First-principles data

r2SCAN meta-GGA predicts that cubic GaSb in F$\bar{4}$3m (strained along the (110) plane normal, no lateral cell relaxation) has a volume change at 18% tensile strain of 18.0 %, a volume change at 21% tensile strain of 21.0 %, a volume change at 24% tensile strain of 24.0 %, a volume change at 27% tensile strain of 27.0 % and a volume change at 30% tensile strain of 30.0 %.
ωB97M-V/SMD//B3LYP-D4 predicts that the third transition state in the aqueous cleavage of the Si-O bond of Si(OH)2-O in the ring Si(OH)2O(SiH2O)4 (a cluster model of SiO2) by HF2⁻ with NH4⁺ (3 further explicit waters, etchant at 1 mol/L, its parts already together, associative path; at this point: Si-O breaks) has a Wiberg bond index (WBI) for the Si-O bond to the departing group of 0.23, an IAO partial charge of the central Si of 1.93 e and an IAO charge q(O) of the leaving atom of -0.89 e.
RPBE on r2SCAN geometries gives one impact of a neutral 25 eV Ar atom on initially bare TiN(100), after adding 8.4 O per nm² (normal incidence, impact parameter 1.91 Å to O (0.2 Å above the top) and 0.89 Å to N (2.0 Å below the top), slab at 0 K) (remark: not checked against measurements; one trajectory, not a mean) an energy of the relaxed post-impact slab and all outgoing species at rest, relative to the initial slab plus the isolated projectile of 2.70 eV.
ωB97X-D3(BJ) gives the product complex of the gas-phase ligand exchange CoCl2 + Zn(C2H5)2 → Co(C2H5)Cl + Zn(C2H5)Cl (quartet) a separation of the zinc and chlorine atoms between which the reaction forms a bond of 2.31 angstrom and a Mayer bond order (MBO) of the Zn–Cl bond created during the reaction of 0.55.
RPBE on rescaled r2SCAN geometries gives an additional C atom in a-W$_2$C (single cell, most stable site, W neighbors at 2.07, 2.14, 2.14, 2.15, 2.20, 2.21 Å, ZPE not included) (remark: not checked against measurements; a learned potential made the glass) an E$_s$ at the most stable site per atom (diamond reference) of 0.17 eV.
ωB97X-D3(BJ) predicts that the bimolecular oxidative-addition reaction between PtCl2(CO)(g) and PH3(g) producing PtH(PH2)Cl2(CO)(g) has an activation entropy at 298 K and 1 bar relative to the separated reactants on the singlet surface of -151.0 J/(mol K) and a zero-point vibrational energy contribution to the enthalpy of activation from separated reactants along the singlet path of 3.9 kJ mol⁻¹.
HSE06-D3(BJ)//r2SCAN+rVV10 predicts that the ligand transfer F* + SiCl3(CH3) → Cl* + SiFCl2(CH3), which hands Cl to a top Si atom (originally bonded to 3 N and 1 F) on (0001) face of beta-Si$_3$N$_4$ bearing 6.0 fluorine atoms and 6.0 NH per square nanometer (cell area 1.50 nm²) (remark: not checked against measurements) has an adsorption energy before reaction (negative if bound) of -0.49 eV, a ΔE$_{rxn}$ (separated reactants → separated products) of 0.06 eV, an energy of the adsorbed product state with respect to the separated reactants of -0.44 eV and a desorption energy of the gaseous reaction product of 0.50 eV.
PBEsol on HSE06 geometries gives a F interstitial defect next to Li incorporated on the Ga sublattice in α-GaN (charge -2, spin 1/2, about Cs symmetry, nucleus: N with 4 Ga at 1.93 to 1.97 Å, 2.76 Å from the atom with the most spin) an isotropic part of the nitrogen-14 hyperfine tensor of 11.8 MHz, an axial part b of the ¹⁴N hyperfine interaction (A∥ = a$_{iso}$ + 2b) of 4.19 MHz, a C$_Q$(¹⁴N) of 0.12 MHz and a spin-up minus spin-down electron count in the atom's Voronoi cell of 0.080 electrons.
r2SCAN meta-GGA gives vacancy-assisted Mg migration in hexagonal NbSi$_2$ in P6$_2$22 (on the Si sublattice, in a pair with one Si vacancy) (remark: this method missed its lab check) an E$_a$ for diffusion at constant c$_v$ of 0.82 eV.
r2SCAN on HSE06 geometries predicts that Ta incorporated on the Zr sublattice next to Ca incorporated on the Zr sublattice in monoclinic ZrO$_2$ in P2$_1$/c (charge 0, spin 1/2, about C1 symmetry, nucleus: O with 3 Zr at 2.06 to 2.23 Å, 2.61 Å from the atom with the most spin) (remark: this charge is never the stable one) has a C$_Q$(¹⁷O) of -1.90 MHz and a spin-up minus spin-down electron count in the atom's Voronoi cell of 0.092 electrons.
HSE06 hybrid DFT predicts that a F interstitial defect next to Be incorporated on the Si sublattice in 4H-SiC (4H polytype, charge 0, spin 1/2, on the hexagonal site of Si, about Cs symmetry, nucleus: F with 1 C at 1.48 Å and 1 Be at 1.52 Å, part of the defect, 2.29 Å from the atom with the most spin) has a spin-up minus spin-down electron count in the atom's Voronoi cell of 0.034 electrons, a net s-electron spin within the atom's projector augmented-wave sphere of 0.005 electrons and a spin-up minus spin-down p occupation in the atom's PAW sphere of 0.014 electrons.
GGA-PBEsol predicts that vacancy-compensated In-doped Pca2₁ HfO$_2$, In on 6.25% of cation sites and vacancies on 1.56% of O sites ((001)-oriented film at 0% epitaxial strain, biaxial, one Hf$_{30}$In$_2$O$_{63}$ special quasirandom structure, uniform switching through the t-phase) (remark: not checked against measurements) has an energy barrier for polarization reversal of 64.4 meV per formula unit, an energy difference between the reversed and initial states at fixed dopant positions of -0.8 meV per formula unit and a spontaneous polarization P$_s$ (half the switched charge along c) of 50.5 μC/cm².
r2SCAN meta-GGA gives N on O's site next to S on O's site in wurtzite ZnO in P63mc (charge +2, C1 symmetry, local vibrational mode: the 2nd highest of 4, shared by the defect's S and N, in a phonon gap) a mode kinetic energy fraction on the defect N of 0.37, a mode kinetic energy fraction on the defect S of 0.14, a fraction of the mode's kinetic energy on a Zn atom 2.03 Å from the defect's N atom of 0.04 and a polar angle θ of the displacement relative to c (defect N) of 28 deg.
transition-state theory on RPBE with r2SCAN+rVV10's prefactor gives one Al adatom at the A step of Ag(111), the step with a square microfacet (remark: the same calculation in r2SCAN+rVV10 missed its lab check on barriers; the adatom is metastable, as it's lower once it enters or rearranges the surface; only a scale, as the barrier is under 3 kT) a terrace hopping rate per path at 25 °C of 5.8e+11 s⁻¹, a terrace hopping rate per path at 100 °C of 7.9e+11 s⁻¹, a terrace hopping rate per path at 250 °C of 1.1e+12 s⁻¹ and a terrace hopping rate per path at 400 °C of 1.4e+12 s⁻¹.
PBEsol on HSE06 geometries gives Bi incorporated on the Y sublattice in cubic Y$_2$O$_3$ (charge -1, spin 1/2, on the Y site with 6 O at a mean 2.28 Å, about C3 symmetry, nucleus: Y with 6 O at 2.19 to 2.38 Å, 3.56 Å from the atom with the most spin, mean of 3 alike) (remark: this charge is never the stable one) a spin-up minus spin-down electron count in the atom's Voronoi cell of 0.002 electrons.
r2SCAN+rVV10//rev-vdW-DF2 gives SiHCl$_3$(ads) → SiCl$_3$(ads) + H(ads) on iPr-amd-precovered (1.3 nm⁻²) Co/Si-terminated CoSi(100) (1.56 nm² cell, iPr-amd: N,N'-diisopropylacetamidinate) (remark: the same calculation in rev-vdW-DF2 missed its lab check on clean surfaces' barriers; any barrier to entering the layer is left out; the slab's lower magnetic state isn't used) an E$_{TS}$ − E(gas-phase reactant) of -0.09 eV.